We ran r2SCAN on Sc on Hf's site near the interface of monoclinic HfO2(001) on amorphous SiO2 (interface 2, 1.1 Å deep in monoclinic HfO2, 7 bonds to O) (remark: one site in one model; involves a charge at which the stack's own anions bond to each other; the same calculation in HSE06 missed its lab check) and found that its transition level above valence band of monoclinic HfO2 (+1/-1) is 0.46 eV.